Computed values

r2SCAN0 predicts that BeNaCl3 (P-1) has a calculated smallest direct band-gap energy Eg,dir of 8.19 eV, a mass per unit volume of 1.92 g/cm^3 and a formation energy with respect to competing phases of 22 meV atom⁻¹.

r2SCAN meta-GGA predicts that Ga2NiFe (Fm-3m) has a largest local moment of 2.09 Bohr magnetons, a saturation magnetisation μ_0M_s of 0.00 T, an absolute DOS spin polarization at EF of 0.0 % and an energy gain of the FM state over the most stable alternative spin configuration of -136.5 meV per magnetic atom.

r2SCAN meta-GGA gives NiFe5As6 (Cm) a mean atomic volume of 14 Å^3/atom.

r2SCAN meta-GGA gives Re4KAs2 (Cmmm) a mean atomic volume of 20 Å^3/atom.

evGW0 from r2SCAN gives VBe3N3 (P-6m2) a minimum direct band gap (evGW0) of 1.71 eV.

r2SCAN meta-GGA gives AgCoF3 (Imma) a net spin moment of 0.0 μB per atom.

r2SCAN meta-GGA gives Pt3Sr4Ge5 (R3) a mean atomic volume of 24 Å^3/atom.

HSE06 hybrid DFT gives Mg3Li4GeAs2 (P3m1) a calculated band gap of 0.7 eV.

PBEsol+DMFT at 600 K gives FeO2 (P2/c) (double counting: following, kelvin: 600) a minimum of the magnetic-ion character at the VBM and at the CBM (DMFT, 0 if gapless or if the gap is set by a wide band) of 18 %.

r2SCAN+rVV10 gives ThCCl (C2/m) a minimum plasma frequency over all directions of 0.18 eV, a highest Drude plasma frequency along any direction of 3.99 eV, a Fermi velocity (RMS average) of 4.47 10⁵ m/s, a ρλ figure of merit of 25.6 10⁻¹⁶ Ω m², a resistivity–mean free path product along the most favorable axis of 13.8 10⁻¹⁶ Ω m² and a degree of current spin polarization (negative when minority-spin dominated) of 0.0 %.

r2SCAN+rVV10 gives Hg2CuTe2I (Cmc2_1) a mass per unit volume of 7.23 g/cm^3, a formation energy with respect to competing phases of 35 meV atom⁻¹ and a cohesive energy Ec of 2.19 eV/atom.

r2SCAN+U predicts that LiV2O4 (P41) has a largest local moment of 1.38 Bohr magnetons, a saturation magnetisation μ_0M_s of 0.50 T and an energy gain of the FM state over the most stable alternative spin configuration of 8.5 meV per magnetic atom.

HSE06 hybrid DFT predicts that TmO3H3 (P1) (remark: 4f levels left out) has a calculated smallest direct band-gap energy Eg,dir of 6.70 eV.

r2SCAN meta-GGA gives IrCr3O6F2 (Cmmm) a mass per unit volume of 6.53 g/cm^3, a formation energy with respect to competing phases of 31 meV atom⁻¹, a cohesive energy Ec of 5.16 eV/atom and a DOS at EF of 0.18 per eV per atom.

r2SCAN meta-GGA predicts that Ti2CaO5 (Cmcm) has a mean atomic volume of 15 Å^3/atom.

r2SCAN meta-GGA gives chalcopyrite MgSiAs2 (I-42d) a net spin moment of 0.0 μB per atom.

r2SCAN linear response predicts that MnYAsO (P4/nmm) has a linear-response Curie–Weiss temperature ΘCW of -3088 K.

r2SCAN meta-GGA gives FeW3B3 (Cmcm) (no spin) a ΔHf of -0.4 eV/atom.

r2SCAN meta-GGA predicts that Rh2Ru3Si5 (P4/mmm) has a net spin moment of 0.0 μB per atom.

HSE06 hybrid DFT gives Zr3N3ICl3 (C2/m) a calculated band gap of 1.7 eV.

r2SCAN meta-GGA gives GaAuLa (Pnma) a mass per unit volume of 9.63 g/cm^3, a formation energy with respect to competing phases of -11 meV atom⁻¹, a cohesive energy Ec of 4.26 eV/atom and a DOS at EF of 0.83 per eV per atom.

HSE06 hybrid DFT predicts that BaB2O3F2 (P6_3cm) has a calculated band gap of 8.8 eV.

r2SCAN+U gives FeCaF6 (P2_1) a mass per unit volume of 3.39 g/cm^3.

r2SCAN meta-GGA gives Mo2VN3 (P3m1) a shear modulus G of 246 GPa and a modulus of elasticity in tension of 602 GPa.

G0W0 with the Bethe-Salpeter equation (from r2SCAN) predicts that zinc-blende MgSe has a calculated G0W0+BSE optical gap of 4.45 eV, a lowest direct exciton energy (G0W0+BSE) of 4.45 eV and a calculated exciton binding energy included in the optical gap of 0.18 eV. When it is measured, the band gap is 4.0 eV (zincblende).

r2SCAN meta-GGA predicts that Na4ReN3 (Cc) has a ΔHf of -0.4 eV/atom.

r2SCAN+rVV10 predicts that Li3SbTe3 (P31m) has an E_exfol of 12.3 meV Å⁻².

r2SCAN+rVV10 predicts that KAsTe2 (R-3m) has a gravimetric O2 uptake in the first step of 4.3 %.

DFT (PBE) gives CrBe3LiS5 (P3m1) a net spin moment of 0.0 μB per atom.

HSE06 hybrid DFT gives TaRbO3 (Pm-3m) a calculated smallest direct band-gap energy Eg,dir of 3.93 eV, a mass per unit volume of 8.00 g/cm^3 and a formation energy with respect to competing phases of 63 meV atom⁻¹.

r2SCAN+rVV10 gives MnCu2Te2 (C2/m) a mass per unit volume of 6.22 g/cm^3, a formation energy with respect to competing phases of 33 meV atom⁻¹ and a cohesive energy Ec of 3.58 eV/atom.

HSE06 hybrid DFT predicts that AlLuSe3 (Pnma) has a calculated band gap of 2.4 eV.